Computed values

With HSE06, we obtain for monoclinic Ta2WMo6 [No. 12] (ε_[001] = +1%, uniaxial) a density of states within about 0.2 eV of the Fermi level of 0.386 states/eV per atom, an energy relative to the unstrained cell of 1.447 meV/atom and a uniaxial stress, positive in tension of 3.087 GPa.
Calculations on tetragonal LaCuAuSn2 [No. 119] with PBEsol+D3(BJ) yield a density of states within about 0.2 eV of the Fermi level of 0.273 states/eV per atom.
With HSE06, we obtain for Fe3Si2 [R-3m] (-2.25% biaxial strain in the (0001) plane) a density of states within about 0.2 eV of the Fermi level of 0.227 states/eV per atom, a spin polarisation near the Fermi level of 0.74 % and a largest spin moment on one atom of 2.440 μB.
Calculations on rhombohedral Hf5C4O [No. 166] (ε_[11-20] = -3%, uniaxial) with AM05 yield a density of states within about 0.2 eV of the Fermi level of 0.278 states/eV per atom.
With OFR2, we obtain for Tl3GaAlSb5 [Imm2] (on the lattice of In3GaAlSb5) a density of states within about 0.2 eV of the Fermi level of 0.043 states/eV per atom.
With HSE06, we obtain for Ge2SnTe4 [C2/m] a density of states within about 0.2 eV of the Fermi level of 0.341 states/eV per atom.
Calculations on orthorhombic V2Cr2Al5 [No. 71] ((001)-plane biaxial strain: +1%) with PBEsol yield a density of states within about 0.2 eV of the Fermi level of 0.754 states/eV per atom, a spin polarisation near the Fermi level of -2.93 %, a largest spin moment on one atom of 1.212 μB, an energy relative to the unstrained cell of 2.228 meV/atom and a mean in-plane stress, positive in tension of 2.695 GPa.
Calculations on EuMgBi2 [I4/mmm] with PBEsol (remark: doubtful: the average over energy may be far from the value at the Fermi level itself, and can even change the other way) yield a density of states within about 0.2 eV of the Fermi level of 1.296 states/eV per atom and a spin polarisation near the Fermi level of 88.81 %.
With PBEsol, we obtain for Zr3Ru2Cu [Cmmm] (on the lattice of Zr3Fe2Cu) a density of states within about 0.2 eV of the Fermi level of 0.616 states/eV per atom.
Calculations on orthorhombic ZrV2N [No. 65] with WC yield a density of states within about 0.2 eV of the Fermi level of 1.090 states/eV per atom and a mean Fermi velocity of 2.041 10⁵ m/s.
Calculations on tetragonal Y2CoPt3Si4 [No. 115] with HSE12s yield a density of states within about 0.2 eV of the Fermi level of 0.348 states/eV per atom, a spin polarisation near the Fermi level of -5.53 % and a largest spin moment on one atom of 1.961 μB.
With r2SCAN, we obtain for monoclinic Hf3Ni4Zn2 [No. 12] a density of states within about 0.2 eV of the Fermi level of 0.640 states/eV per atom.
Calculations on orthorhombic VWB4 [No. 47] (+2% uniaxial deformation along [100], cell otherwise fixed) with PBEsol yield a density of states within about 0.2 eV of the Fermi level of 0.450 states/eV per atom, an energy relative to the unstrained cell of 6.336 meV/atom and a uniaxial stress, positive in tension of 12.15 GPa.
With LDA, we obtain for tetragonal CuTi4Al5 [No. 123] (shear strain of +1.5% between the [001] and [110] directions) a density of states within about 0.2 eV of the Fermi level of 0.730 states/eV per atom, an energy relative to the unstrained cell of 1.275 meV/atom and a shear stress of 1.852 GPa.
With PBEsol, we obtain for tetragonal Pd2Pt2Al [No. 139] (ε_[100] = +2%, uniaxial) a density of states within about 0.2 eV of the Fermi level of 1.008 states/eV per atom, an energy relative to the unstrained cell of 2.157 meV/atom and a uniaxial stress, positive in tension of 2.272 GPa.
With vdW-DF2, we obtain for SrAgAl3Ga3 [P4mm] (-1.5% biaxial strain in the (100) plane) a density of states within about 0.2 eV of the Fermi level of 0.254 states/eV per atom.
With r2SCAN+SOC, we obtain for tetragonal UCu2Ge2 [No. 139] a density of states within about 0.2 eV of the Fermi level of 0.579 states/eV per atom, a largest spin moment on one atom of 2.403 μB and a largest orbital moment on one atom, in size of 1.295 μB. Experimentally, it has an ordered moment of 1.6 μB (ThCr2Si2 type, for U).
Calculations on rock-salt lutetium monobismuthide with PBEsol yield a density of states within about 0.2 eV of the Fermi level of 0.153 states/eV per atom and a mean Fermi velocity of 7.631 10⁵ m/s.
With SOGGA11, we obtain for trigonal VTi2Si2C5 [No. 156] a density of states within about 0.2 eV of the Fermi level of 0.525 states/eV per atom and a largest spin moment on one atom of 0.000 μB.
Calculations on Ir2Ni [C2/m] with PBEsol yield a density of states within about 0.2 eV of the Fermi level of 1.595 states/eV per atom and a largest spin moment on one atom of 0.016 μB.
Calculations on trigonal La3Sb2Te [No. 164] with TPSS yield a density of states within about 0.2 eV of the Fermi level of 0.369 states/eV per atom.
With r2SCAN+rVV10, we obtain for rhombohedral Ag2Cu3 [No. 166] (at the lattice parameters of Rh2Cu3) a density of states within about 0.2 eV of the Fermi level of 0.260 states/eV per atom.
Calculations on WC-type niobium(III) nitride (shear strain of +2.25% between the [1-100] and [0001] directions) with HSE12 yield a density of states within about 0.2 eV of the Fermi level of 0.021 states/eV per atom.
Calculations on CrB-type VB [Cmcm] (-1.5% uniaxial strain along [100]) with PBEsol yield a density of states within about 0.2 eV of the Fermi level of 0.306 states/eV per atom, a mean Fermi velocity of 4.129 10⁵ m/s, an energy relative to the unstrained cell of 3.068 meV/atom and a uniaxial stress, positive in tension of -7.160 GPa.
With PBEsol, we obtain for A15 V3Si [Pm-3n] (+1.5% uniaxial strain along [111], other dimensions held) a density of states within about 0.2 eV of the Fermi level of 1.507 states/eV per atom, an energy relative to the unstrained cell of 2.532 meV/atom and a uniaxial stress, positive in tension of 4.275 GPa.
With r2SCAN, we obtain for tetragonal BaMgCu [No. 129] (+2% biaxial strain in (001), no Poisson relaxation) a density of states within about 0.2 eV of the Fermi level of 0.781 states/eV per atom and a mean in-plane stress, positive in tension of 0.797 GPa.
Calculations on orthorhombic IrNiPd4 [No. 38] ((001)-plane biaxial strain: -1.5%) with r2SCAN (remark: doubtful: the run may have ended in a false, metastable or unconverged electronic or spin state) yield a density of states within about 0.2 eV of the Fermi level of 1.371 states/eV per atom, a spin polarisation near the Fermi level of -47.56 % and a largest spin moment on one atom of 1.070 μB.
With r2SCAN, we obtain for orthorhombic MgZrPt4Ga2 [No. 38] ((001)-plane biaxial strain: +1%) a density of states within about 0.2 eV of the Fermi level of 0.337 states/eV per atom, an energy relative to the unstrained cell of 2.063 meV/atom and a mean in-plane stress, positive in tension of 2.018 GPa.
With SCAN, we obtain for a sheet of WReSe4 a density of states within about 0.2 eV of the Fermi level of 0.425 states/eV per atom.
Calculations on ω-titanium (shear strain of +3.6% between the [11-20] and [1-100] directions) with LDA yield a density of states within about 0.2 eV of the Fermi level of 1.009 states/eV per atom, a mean Fermi velocity of 2.339 10⁵ m/s, an energy relative to the unstrained cell of 3.652 meV/atom and a shear stress of 2.057 GPa.
With r2SCAN, we obtain for rock-salt gallium monoarsenide (at the lattice parameters of GaP) a density of states within about 0.2 eV of the Fermi level of 0.465 states/eV per atom and a mean Fermi velocity of 9.762 10⁵ m/s.
Calculations on monoclinic Ni3Ag7 [No. 12] with vdW-DF (remark: doubtful: the average over energy may be far from the value at the Fermi level itself, and can even change the other way) yield a density of states within about 0.2 eV of the Fermi level of 0.684 states/eV per atom.